When Pt_6 on O-terminated TiN(111), O filling every site of the next N layer (lowest form found, unreacted with the surface) is calculated with PBEsol (remark: the same calculation in r2SCAN+rVV10 missed its lab check; a larger cell may hold a lower, longer shape; rests on an intact structure that is metastable against reacting with the surface; an idealized termination), the Eb = [n E_adatom/slab − E_cluster/slab − (n − 1) E_slab]/n is 2.17 eV, the single-atom removal energy, referenced to an isolated adatom on the surface is 3.09 eV, the formation energy per atom relative to the bulk metal is 2.22 eV, the fragmentation energy into adsorbed clusters of 4 and 2 atoms is 3.90 eV and the fragmentation energy into adsorbed clusters of 3 and 3 atoms is 3.27 eV.
We ran HSE06 ΔSCF on r2SCAN+rVV10 geometries on a C atom (in C4H11NSi; bonded to 2 H and Si, and to Si of the surface) of reacted SiMe3(NMe2) (split into C4H11NSi (on N and Si), H (on N) and CH3 (on Si)) on clean β-Si3N4(0001) slab (coverage 0.67 per nm²) (remark: its lab check passed, but had no case like this; the surface is metastable, as it has a lower form; other products may be lower) and found that its C 1s core ionization energy (relative to the vacuum level of the surface with no adsorbate, calibrated using one experimental peak) is 289.62 eV.
When a vacuum-separated Hf0.5Zr0.5O2 (111) slab containing 2 cation planes and constructed from the non-centrosymmetric orthorhombic structure (space group Pca2_1) (polar axis c, Hf and Zr in alternate planes, 1×2 cell, with 1 × (O²⁻ added on the positive face and O²⁻ taken off on the negative face) per 91 Å² cell) is calculated with r2SCAN+rVV10 (remark: the same calculation in HSE06 missed its lab check; it may have no barrier to the lower form; only metastable; the k-mesh can miss a band edge), the E_vac − E_VBM(bulk) at the positive polar surface is 7.36 eV and the E_vac − E_VBM(bulk) at the negative polar surface is 6.95 eV.
When the gas-phase reaction Mo(NtBu)2(StBu)2 + H2 → Mo(NtBu)2H(StBu) + tBuSH is calculated with ωB97M(2)//PBE0-D3(BJ) (remark: not checked against measurements), the one-step activation enthalpy at 298 K relative to the separated reactants is 132.6 kJ/mol.
We ran HSE06 on a nearest-neighbor B_Si–H_i pair in α-quartz SiO2 (charge +1, spin 1/2, about C1 symmetry, nucleus: Si with 4 O at 1.60 to 1.65 Å, 3.39 Å from the atom with the most spin) (remark: HSE06, which gave the structure, may spread the hole too far; the isotropic part lacks core polarization) and found that its ²⁹Si Fermi contact term is 10.5 MHz and its ²⁹Si dipolar hyperfine coupling T (A∥ = a_iso + 2T) is -0.47 MHz.
When polar Pca2₁ ZrO2 containing Al on 6.25% of cation sites together with compensating O-site vacancies on 1.56% of O sites ((001) film at -2% biaxial strain, one quasi-random Zr30Al2O63 cell, uniform polarization reversal with oxygen crossing the cation planes, through Pbcm) is calculated with LDA (remark: not checked against measurements), the polarization switching barrier is 117.3 meV per formula unit, the energy of the switched state referenced to the as-built state, dopants staying on the same sites is 22.1 meV per formula unit and the spontaneous polarisation along c, taken as half the switched charge is 67.5 μC cm⁻².
We ran r2SCAN + T-matrix and Boltzmann transport on As_Ga in wurtzite GaN (charge +2, no free-carrier scattering, 1e20 defects/cm³, 300 K, relaxation-time approximation) (remark: this method missed its lab check on dopants that give free carriers; the defect's scattering is probably a little low) and found that its phonon frequency at 50% cumulative lattice thermal conductivity is 2.5 THz and its Λph at 50% cumulative κph is 660 nm.
We ran rev-vdW-DF2//r2SCAN+rVV10 on MoO2Cl2 adsorbed on a full inhibitor layer of (dimethylamino)trimethylsilane (bound by SiMe3(NMe2) → SiC5H14N* + ½ H2; 2.0 per nm²) on Mo (110), bare (1.54 nm² cell) (remark: not checked against measurements) and found that its molecular adsorption energy (negative if bound) is -1.51 eV.
When gaseous AsH2(vinyl) (name: vinylarsine) is calculated with ωB97M-V//ωB97X-D3(BJ), the arsenic 4p content of the orbital vacated by vertical electron removal is 66 %, the arsenic 4s content of the orbital vacated by vertical electron removal is 14 %, the hydrogen 1s content of the orbital vacated by vertical electron removal is 11 %, the carbon 2p content of the orbital vacated by vertical electron removal is 8 % and the RMS radius of the orbital vacated by vertical ionization is 1.6 Å.
We ran HSE06 on Al_Sn in tetragonal rutile SnO2 (in its lowest form at each charge) (remark: the supercell may bias an open shell's anisotropy; not checked against measurements) and found that its CTL (+1/0) referenced to the valence band edge, cell volume changed hydrostatically by -1.5% is 0.250 eV, its CTL (+1/0) referenced to the valence band edge, cell volume changed hydrostatically by +1.5% is 0.312 eV, its CTL (+1/0) referenced to the valence band edge, -2% in-plane biaxial strain on (001) is 0.256 eV, its CTL (+1/0) referenced to the valence band edge, +2% in-plane biaxial strain on (001) is 0.324 eV, its Fermi level above EV at which the stable charge state changes between +1 and 0, for the lowest-energy defect orientation at -1% strain under uniaxial stress along [100] is 0.285 eV and its Fermi level above EV at which the stable charge state changes between +1 and 0, for the lowest-energy defect orientation at +1% strain under uniaxial stress along [100] is 0.291 eV.
We ran HSE06 on a vacant Si site near the interface between a pseudomorphic Si0.75Ge0.25 layer and its Si(001) substrate (0.7 Å into the Si from interface 1, at a site bonded to 4 Si) (remark: one site in one model) and found that its total spin magnetic moment (q = +2) is 0.00 μ_B and its smallest Si-Si interatomic distance across the vacant site (charge state +2) is 3.78 Å.
When an isolated system of one neutral copper atom and one neutral technetium atom (lowest electronic state found, spin-unrestricted) is calculated with scalar-relativistic MP2 (remark: unlike r2SCAN's), the 2M_S at R = 0.35 Å is 0.00, the 2M_S at R = 0.5 Å is 0.00, the 2M_S at R = 1.8 Å is 6 and the 2M_S at R = 2 Å is 6.
When Ti on Hf's site (charge -1; spin moment 1 μB; at the interface; nearest its centre are Ti at 0.0 Å, O at 1.9 Å and O at 2.0 Å) in a stack of non-crystalline HfO2 layer over a non-crystalline SiO2 underlayer is calculated with PBEsol on HSE06 geometries (remark: atoms' shifts narrowly missed their lab check; one small model of the interface; includes a wider rearrangement of the stack), the O 1s ΔBE due to the defect (initial state, single atom, r = 1.9 Å from the defect centre) is -0.32 eV, the defect-induced ΔEB(O 1s) (initial state, one atom 2.0 Å from the defect center, lower of 2 distinct values there) is 0.09 eV, the defect-induced O 1s core-level binding energy shift (initial-state approximation, single atom at 2.0 Å from the defect centre, higher-valued of 2 groups there) is 0.18 eV, the O 1s ΔBE due to the defect (initial state, single atom, r = 2.1 Å from the defect centre) is -0.13 eV, the O 1s ΔBE due to the defect (initial state, single atom, r = 2.2 Å from the defect centre) is -0.24 eV and the O 1s ΔBE due to the defect (initial state, single atom, r = 2.4 Å from the defect centre) is -0.31 eV.
We ran HSE06 at r2SCAN's lattice on a nearest-neighbor Zr_Hf–N_i pair in monoclinic HfO2 (No. 14) (charge -1, at a 3-fold site of O, C1 symmetry, local vibrational mode: the only one, mainly a stretch of O-N) (remark: its lab check passed, but had no case like this) and found that its harmonic vibrational frequency is 931 cm-1.
We ran PBE0-D3(BJ)//ωB97X-D3(BJ) on gaseous Pb(OH)3 (name: trihydroxolead) (remark: not checked against measurements) and found that its vertical ionization energy is 9.56 eV, its AIE is 8.73 eV, its E(neutral) − E(anion) with both at the neutral equilibrium geometry is 2.84 eV, its adiabatic electron affinity Eea is 3.50 eV and its E(neutral) − E(anion) at the anion's equilibrium geometry is 3.86 eV.
When an O atom (bonded to 3 In and 1 Zn; 3.10 Å from the defect) at an O vacancy holding one H (charge -1; as H on metal; the missing O was bonded to 4 In; nearest metals In at 1.9 Å, In at 2.2 Å, In at 2.3 Å, In at 2.7 Å and Zn at 2.9 Å) in indium zinc oxide (amorphous, 1 In per 2 Zn) is calculated with HSE06 on r2SCAN geometries (remark: such values missed their lab check; a learned potential made the glass; it may ionize in a larger cell; metals trap two of the electrons, and in HSE06 such forms are almost never as stable as charge +1), the ¹⁷O quadrupolar coupling constant C_Q is -2.13 MHz.
When the gas-phase reaction Si(CH3)3(N(CH3)2) + B(OH)(OSiH3)2 → Si(CH3)3(OB(OSiH3)2) + HN(CH3)2 (second reactant: a molecular model of boron's hydroxyl; surface modeled: silica) is calculated with transition-state theory with Eckart tunneling on PBE0-D3(BJ)//ωB97X-D3(BJ) (remark: not checked against measurements; part of the path wasn't followed, so the barrier may be higher), the log10(k∞/cm³ molecule⁻¹ s⁻¹) at 100 °C is -22.1, the log10(k∞/cm³ molecule⁻¹ s⁻¹) at 200 °C is -20.9, the log10(k∞/cm³ molecule⁻¹ s⁻¹) at 300 °C is -20.1 and the log10(k∞/cm³ molecule⁻¹ s⁻¹) at 400 °C is -19.6.
When a surface Al atom (bonded to 6 Ni and 2 Al, and to N of the adsorbate; 0.2 Å above the adsorbate-free surface's top heavy atom) beside intact adsorbed tBuNH2 on bare NiAl(110) (coverage 1.08 per nm²) is calculated with r2SCAN+rVV10, the smallest bonded Al–Ni distance is 2.50 Å, the Al-Ni bond length (max) is 2.72 Å, the aluminum–aluminum bond length is 2.89 Å and the bond length between surface Al and adsorbate N is 2.10 Å.
When polar orthorhombic (Pca21) ZrO2 with Ce on 6.25% of the cation sites ((001) film at -1% biaxial strain, one quasi-random Zr30Ce2O64 cell, uniform polarization reversal with oxygen crossing the cation planes, through Pbcm) is calculated with PBEsol (remark: the same calculation in r2SCAN+rVV10 missed its lab check; real films switch at far lower fields), the intrinsic switching field from the maximum slope of the energy path, forward is 15.4 MV/cm and the Ec,int from the path's maximum slope, backward direction is 15.3 MV/cm.
We ran r²SCAN on an O atom (bonded to 1 In, 1 Ga and 1 Zn; to 1 In, 1 Ga and 2 Zn without the defect; 2.69 Å from the defect) at an O vacancy holding one H (charge -1; as H on metal; the missing O was bonded to 1 In, 1 Ga and 1 Zn; nearest metals Zn at 2.0 Å, In at 2.1 Å, Ga at 2.2 Å, Ga at 2.6 Å and Ga at 2.9 Å) in amorphous InGaZnO4 (a-InGaZnO4) (remark: not checked against measurements; a learned potential made the glass; it may ionize in a larger cell; metals trap two of the electrons, and in HSE06 such forms are almost never as stable as charge +1; without the cell's charged background, about 0.2 eV higher per unit of positive charge; with the core hole its sign may differ) and found that its initial-state ΔBE(O 1s) vs. the O mean in the defect-free film is -0.35 eV and its initial-state contribution to the O 1s binding energy shift, referenced to the same atom with no defect present is -0.28 eV.
We ran HSE06 (partly with r2SCAN force constants) + T-matrix and Boltzmann transport on Si_i in zinc blende BP (neutral, 1e20 defects/cm³) (remark: the same calculation in r2SCAN missed its lab check; from a small supercell, whose images affect the defect strongly) and found that its κ_lat(200 K) is 304 W m-1 K-1, its κ_lat(400 K) is 137 W m-1 K-1 and its κ_lat(600 K) is 96.5 W m-1 K-1.
When the F2/m-ZrO2(-111) adsorption system, fluorinated surface with 18.0 fluorine atoms/nm² (coverage 0.75 per nm², intact) is calculated with r2SCAN+rVV10 (remark: not checked against measurements; the surface is metastable, as it has a lower form; at best metastable, as a reacted form is lower in r2SCAN+rVV10), the binding energy to the surface (negative if bound) is -0.22 eV.
When the Σ29 (423)[11-2] symmetric tilt grain boundary in bcc W is calculated with r²SCAN (remark: this method missed its lab check), the EGB is 2.698 J/m2 and the V_exc/A is 0.27 Å.
We ran PBEsol (partly with r2SCAN force constants) + T-matrix and Boltzmann transport on Co on C's site in C (Fd-3m) (charge +1, no free-carrier scattering) (remark: the same calculation in r2SCAN missed its lab check on dopants that give free carriers; from a small supercell, whose images affect the defect strongly) and found that its κph (T = 300 K, n_def = 1 × 10¹⁷ cm⁻³) is 2290 W m-1 K-1, its κph (T = 300 K, n_def = 1 × 10¹⁸ cm⁻³) is 2160 W m-1 K-1, its κ_lat(300 K) at a defect concentration of 1×10¹⁹ cm⁻³ is 1580 W m-1 K-1 and its kph (300 K, defect conc. 1e20 cm⁻³) is 630 W m-1 K-1.
We ran harmonic transition-state theory on r2SCAN+rVV10//rev-vdW-DF2 on the reaction Co(EtCp)2* → Co(EtCp)* + (EtCp)* on Si-terminated CoSi2(111) (remark: the same calculation in rev-vdW-DF2 missed its lab check on barriers; the saddle is mainly another motion than the bond's breaking) and found that its log10 k_fwd (s⁻¹) at 200 °C is -7.1, its log10 k_fwd (s⁻¹) at 300 °C is -3.5, its log10 k_fwd (s⁻¹) at 400 °C is -0.9, its log10 of the backward rate constant in site⁻¹ s⁻¹ at 300 °C and unit coverages is -17.7 and its log10 of the reactive sticking coefficient at 300 °C is -6.6.
When glide on (11-22) with slip vector 1/3[-1-123] in ZnO (No. 186) (between atomic planes 1.04 Å apart) is calculated with HSE06 on r2SCAN geometries (remark: not checked against measurements), the unstable stacking fault energy γ_usf with relaxation only normal to the slip plane is 1666 mJ/m².
When the gas-phase reaction CH3C(CH2)NCH2 → CH2CNCH2 + CH3 is calculated with ωB97M(2)//PBE0-D3(BJ) (remark: not checked against measurements), the heat of reaction, ΔH, at 298 K is 376.0 kJ/mol.
We ran r2SCAN+rVV10 on polar orthorhombic (space group No. 29) Hf0.5Zr0.5O2 co-substituted with Al (12.5% of cation sites) and Ti (6.25% of cation sites) plus compensating O-site vacancies (3.12% of O sites) (stress-free, one quasi-random Hf13Zr13Al4Ti2O62 cell, single domain, axis 1 the long one and 3 along the polarization as counted from fluorite) (remark: not checked against measurements; a more distorted form of the stress-free polar phase is lower) and found that its elastic tensor component C11 is 246 GPa, its elastic tensor component C22 is 343 GPa, its elastic tensor component C33 is 314 GPa, its elastic tensor component C23 is 113 GPa, its elastic tensor component C13 is 47 GPa and its elastic tensor component C12 is 109 GPa.
We ran LAK + Landauer transport on the fcc Rh Σ7(321)[-111] symmetric tilt GB with Cu solute (substituting for Rh, 3.7 solute atoms per nm²) (remark: the same calculation in r2SCAN missed its lab check on pure metals' clean boundaries; may not be converged) and found that its solute-induced increase in specific grain boundary resistance is -0.053 fΩ m², its AR is 0.441 fΩ m², its 1 − T̄ (T̄ = mean electron transmission probability) is 50.6 % and its ballistic Landauer conductance per unit area is 1.148 ×10¹⁵ S/m².
When Zr on Al's site in wurtzite AlN (P63mc) (net spin 0 μB at charge +1 and 1 μB at charge 0) is calculated with DD-r2SCAN (remark: the carrier changes its orbital on the way; from an extrapolated curve; such barriers missed their lab check, and real ones can be far lower), the classical activation energy for electron capture at charge +1, from the CC diagram is 0.17 eV.
When the reaction Mg* + 2 Cl* + 2 iPrOH(g) → Mg vacancy + Mg(OiPr)2(g) + 2 HCl(g) at a top Mg atom (originally bonded to 5 Cl) on MgCl2(10-14) (1.56 nm² cell) is calculated with rev-vdW-DF2//r2SCAN+rVV10 (remark: r2SCAN+rVV10 missed its lab check on which materials etch), the overall reaction energy, normalised to the number of atoms removed is 4.67 eV.
We ran r²SCAN on polar orthorhombic (Pca21) HfO2 with Ce on 6.25% of the cation sites ((111) film at -1% biaxial strain, one quasi-random Hf30Ce2O64 cell, uniform polarization reversal with the polar and spacer layers swapping roles) (remark: not checked against measurements) and found that its energy of the switched state referenced to the as-built state, dopants staying on the same sites is 0.0 meV per formula unit and its spontaneous polarisation along c, taken as half the switched charge is 51.2 μC cm⁻².